DFT results

r2SCAN ΔSCF gives the F(i)-Ti(Hf) complex in monoclinic HfO2 (charge -1, atom: O with 3 Hf at 2.10 to 2.19 Å and 1 Ti at 2.49 Å, 2.5 Å from the defect) (remark: such values missed their lab check) an O 1s BE shift referenced to the same crystallographic site in the pristine host of -0.57 eV, an O 1s XPS chemical shift vs. the mean of all oxygen sites in the defect-free crystal of -0.32 eV, an initial-state O 1s binding-energy shift with respect to the corresponding site in the pristine crystal of -0.47 eV and a screening contribution to the O 1s binding-energy shift with respect to the corresponding site in the pristine crystal of -0.10 eV.

PBEsol on HSE06 geometries predicts that the V(As)-Mg(Ga) complex in GaAs (charge +1, spin 1/2, about C3v symmetry, nucleus: As with 4 Ga at 2.44 to 2.47 Å, 6.01 Å from the atom with the most spin, mean of 3 alike) (remark: this charge is never the stable one; not fully relaxed; the isotropic part lacks core polarization; in a test radical the isotropic part was over 25% off the all-electron value) has an isotropic hyperfine coupling to arsenic-75 of 8.18 MHz and a b(⁷⁵As) (anisotropic hf term, A∥ = a + 2b) of 3.40 MHz.

RPA on r2SCAN's orbitals gives an extra Na atom in amorphous HfO2 (charge +1, mean over cells) (remark: not checked against measurements; a learned potential made the glass; a lower path may be missing; from 1 of 4 cells) a correction to the r2SCAN migration barrier, 10 Å from the minimum-energy site of 0.05 eV.

LAK on r2SCAN geometries gives an In atom (neighbours O at 2.03, 2.04, 2.17, 2.22, 2.33 and 2.48 Å; nearest metal In at 3.07 Å; 4.85 Å from the defect) at an O vacancy holding one H (charge 0; as H on metal; the missing O was bonded to 2 In, 1 Ga and 1 Zn; nearest metals Zn at 1.9 Å, Ga at 2.0 Å, In at 2.5 Å, In at 3.0 Å and In at 3.6 Å) in amorphous InGaZnO_x (In/Ga/Zn molar ratio 3/2/1) (remark: not checked against measurements; a learned potential made the glass; it may ionize in a larger cell; the isotropic part lacks core polarization; this form is never the stable one in HSE06) an isotropic hyperfine interaction with the indium-115 nucleus of 181 MHz, an A_min(¹¹⁵In) (hyperfine principal value of smallest magnitude) of 179 MHz, an A_mid(¹¹⁵In) (hyperfine principal value of intermediate magnitude) of 179 MHz and a principal value of A(¹¹⁵In) with the largest magnitude of 185 MHz.

PBEsol at r2SCAN's lattice gives the La(Al)-C(Al) complex in α-Al2O3 (charge 0, C1 symmetry, local vibrational mode: the 2nd highest of 3) (remark: its lab check passed, but had no case like this) a vibrational frequency in the harmonic approximation of 1141 cm-1.

rev-vdW-DF2//r2SCAN+rVV10 predicts that the etch step *Zr + *OH + HCl(g) → *Zr-Cl + H2O(g) (HCl turning OH into H2O; once the site has reacted with 1 HCl) on bare monoclinic ZrO2(001) (1.07 nm² cell) (remark: not checked against measurements; a lower path may exist; the reference surface relaxed to a lower form; the surface is metastable, as it has a lower form) has an activation barrier from an intermediate of 0.38 eV, a relative TS energy (separated reactants = 0) of -0.17 eV and a reverse barrier height (from an intermediate state) of 0.36 eV.

r2SCAN+rVV10 predicts that the band of the symmetric C-H stretch of CH2 bonded to C and Zn (one mode per cell) at the reacting site before the step ZnEt* → Zn* + Et* (earlier: ZnEt2 dissociates at its bond to Et) on Ru(0001) (clean) (1.0 nm² cell) (remark: such values missed their lab check in r2SCAN+rVV10) has a vibrational frequency in the harmonic approximation of 3011 cm-1, a 0→1 transition wavenumber (Morse oscillator estimate) of 2879 cm-1 and a harmonic vibrational frequency upon H-to-D isotopic substitution of 2186 cm-1.

ωB97M-V//ωB97X-D3(BJ) gives the gas-phase dissociation TiCl3(dmp)⁺ → TiCl3⁺ + dmp (dmp: 3-dimethylaminopropyl) (remark: not checked against measurements; the ion is at best metastable) a D(0 K) of 3.67 eV.

RPBE gives diffusion of the pair of substitutional Ru and a vacancy on Cu sites along the (112)[1-10] symmetric tilt grain boundary in θ-CuAl2 (remark: not checked against measurements) an E_segr vs the same defect in bulk CuAl2 (<0 = bound) of -1.36 eV.

r2SCAN with half a core hole gives an O atom (neighbours Zn at 1.90 Å (which has 4 O), Zn at 1.96 Å (4 O), Zn at 1.97 Å (4 O), Zn at 2.03 Å (4 O)) in amorphous Ga-Zn oxide (Ga:Zn = 1:5) (defect-free, quenched sample 4, 1 eV broadening, energy scale calibrated to ZnO's measured peak) (remark: such values missed their lab check; a learned potential made the glass) an E_onset (O K-edge, σ = 0.25 Mb) of 531.97 eV, a centroid energy of the O K-edge absorption spectrum between 528 and 548 eV of 539.10 eV, an O K-edge XAS peak position (1st of 3 peaks) of 534.5 eV, a hν at the 2nd of 3 O K-edge absorption maxima of 536.4 eV and a photon energy at the 3rd of 3 O K-edge absorption maxima of 538.7 eV.

ωB97M-V//ωB97X-D3(BJ) gives the gas-phase dissociation CrO2(OH)(OiPr)⁺ → CrO2(OH) + OiPr⁺ (rearranged) (remark: not checked against measurements; the double hybrid and the other functionals disagree; the ion is at best metastable) a D(0 K) of -1.45 eV.

r2SCAN meta-GGA gives a Ga atom (bonded to 4 O; 3.98 Å from the defect) at interstitial H (charge +1; as a hydroxyl; nearest metals Zn at 2.4 Å, Ga at 2.4 Å, Zn at 2.4 Å, Ga at 2.6 Å and Zn at 3.0 Å) in amorphous oxide of Ga and Zn in the atomic ratio 1:1 (remark: such values missed their lab check; a learned potential made the glass) a ⁷¹Ga quadrupole coupling C_Q (eQV_zz/h) of -18.4 MHz and an electric field gradient asymmetry parameter of 0.71.

r2SCAN+rVV10//rev-vdW-DF2 predicts that the elementary step RuCl4* → RuCl3* + Cl* at the Al/Ru-terminated (110) surface of RuAl (remark: this method puts whole depositions too far uphill; may be bound too weakly, as this method favours another spin; the slab's lower magnetic state isn't used) has a surface reaction energy ΔE, each adsorbate in its own cell of 0.30 eV.

LAK on r2SCAN geometries gives GaAlAs2 (P-4m2) with Si on 12.5% of the Al sites (1.4×10²¹ cm⁻³) (ordered alloy, periodic array of neutral dopants, at the undoped r2SCAN lattice, no spin-orbit coupling) (remark: not checked against measurements) a free electrons per dopant of 1.

LAK on r2SCAN geometries gives a Ga atom (bonded to 4 O; 3.53 Å from the defect) at an O vacancy (charge +2; the missing O was bonded to 1 Ga and 3 Zn; nearest metals Zn at 2.5 Å, Zn at 2.7 Å, Zn at 2.8 Å, Zn at 2.9 Å and Ga at 3.0 Å) in amorphous Ga-Zn oxide (Ga:Zn = 1:2) (remark: such values missed their lab check; a learned potential made the glass; includes a lasting rearrangement of the glass; the sign means little, as η is near 1) a ⁷¹Ga quadrupole coupling C_Q (eQV_zz/h) of 17.4 MHz.

r2SCAN+rVV10 + harmonic transition-state theory predicts that an O vacancy near the interface of amorphous Al2O3 on monolayer WSe2 (1.7 Å into the amorphous Al2O3 from interface 1, total charge 0, reaction: the O vacancy + H2 → 2 H on its cations) (remark: one path at one site in one model; may include a change elsewhere in the stack; only H's modes are counted; no tunnelling; not checked against measurements) has a forward H/D kinetic isotope effect at 125 °C of 2.7, a forward H/D kinetic isotope effect at 400 °C of 2.2, a factor by which the reverse reaction is faster with hydrogen than with deuterium at 125 °C of 2.4 and a factor by which the reverse reaction is faster with hydrogen than with deuterium at 400 °C of 1.7.

B3LYP-D4/C-PCM predicts that the first intermediate in the aqueous cleavage of the Si-Si bond of SiH(OSiH3)2-SiH3 (a cluster model of silicon's native oxide) by water (helped by NH3) (3 further explicit waters, etchant at 1 mol/L, associative path; at this point: adduct) has a Si(central)–Si(leaving) bond length of 2.354 Å.

harmonic transition-state theory on rev-vdW-DF2 predicts that the reaction CH3CHC* → CH2CHC* + H* on Si-terminated Mo5Si3(110) (remark: this method missed its lab check on barriers) has a log10 of the rate constant of the forward reaction in s⁻¹ at 200 °C of 2.1, a log10 of the rate constant of the forward reaction in s⁻¹ at 300 °C of 3.9, a log10 of the rate constant of the forward reaction in s⁻¹ at 400 °C of 5.3 and a log10(k_rev/s⁻¹) at 300 °C, per site at unit coverages of 3.6.

harmonic transition-state theory on rev-vdW-DF2 gives the reaction of adsorbed RhCl(CO)2 with adsorbed BH2 to form adsorbed Rh(CO)2 and BH2Cl on Rh(111) (remark: this method missed its lab check on barriers; a ligand is bound by another atom than usual) a log10(k_rev/s⁻¹) at 300 °C, per site at unit coverages of 8.5.

r2SCAN+rVV10 predicts that scandium and hydrogen co-doped monoclinic HfO2 (P21/c) with cation-site and anion-site dopant fractions of 6.25% and 3.12% respectively (stress-free, one quasi-random Hf30Sc2O62H2 cell) has an average effective coordination number of Sc of 6.8, an average first-shell bond length of Sc of 2.143 Å, an average effective coordination number of Hf of 6.7, an average first-shell bond length of Hf of 2.123 Å, an average effective coordination number of O of 3.5 and an average first-shell bond length of O of 2.124 Å.

HSE06 on r2SCAN+rVV10 geometries gives Sr-doped antipolar orthorhombic Pbca Hf0.5Zr0.5O2 with 6.25% Sr on the cation sites and 3.12% charge-compensating O vacancies on the O sites (clamped to the polar phase's (111) plane at 0% biaxial strain, in its own lowest orientation, one quasi-random Hf15Zr15Sr2O62 cell) (remark: not checked against measurements) a calculated band gap E_g (counting any defect levels) of 5.47 eV.

r2SCAN+rVV10 gives the reaction BCl* → B* + Cl* (decomposition of an adsorbed fragment; the group's Cl moves to a surface Ge atom that is bonded to its site) bridging neighbouring atoms of two dimers in one row (Si and Si) on otherwise clean Si0.5Ge0.5(001)-(2×1) strained to the Si lattice constant (−2.0%) (2.36 nm² cell) (remark: one random arrangement of the alloy; the reference surface relaxed to a lower form) a R(Cl-Ge) in the transition-state geometry, new bond of 2.41 Å, a d(B–Cl) at the TS (bond cleaved) of 2.32 Å and a lower bound on the TS imaginary frequency of 253 cm-1.

LAK on r2SCAN geometries predicts that an O atom (bonded to 3 In and 1 Ga; 3.09 Å from the defect) at an O vacancy holding one H (charge +1; as H on metal; the missing O was bonded to 3 In and 1 Ga; nearest metals In at 2.1 Å, In at 2.1 Å, Ga at 2.4 Å, In at 2.6 Å and In at 3.6 Å) in amorphous oxide of In and Ga in the atomic ratio 3:1 (remark: such values missed their lab check; a learned potential made the glass) has a ¹⁷O C_Q of 2.54 MHz.

r2SCAN meta-GGA gives an O atom (bonded to 3 Ga; 2.65 Å from the defect) at interstitial H (charge -1; as a hydroxyl; nearest metals Ga at 2.4 Å, In at 2.7 Å, In at 2.8 Å, Ga at 3.0 Å and Ga at 3.1 Å) in amorphous oxide of In and Ga in the atomic ratio 1:1 (remark: not checked against measurements; a learned potential made the glass; it may ionize in a larger cell; metals trap two of the electrons, and in HSE06 such forms are almost never as stable as charge +1; without the cell's charged background, about 0.2 eV higher per unit of positive charge; with the core hole its sign may differ) an initial-state O 1s core-level binding energy shift relative to the O average in the defect-free film of 0.12 eV and an initial-state O 1s core-level binding energy shift relative to the same atom in the defect-free structure of 0.00 eV.